Simulation summary

[r²SCAN] GdYSe2F2 (P4mm): electron density of states mass = 0.51 m_e, effective density of conduction states at 300 K = 9.1e+18 per cm³, distance to the next conduction band of its spin = 0.69 eV, hole mass = 0.62 m_e, hole density of states mass = 1.5 m_e, effective density of valence states at 300 K = 4.8e+19 per cm³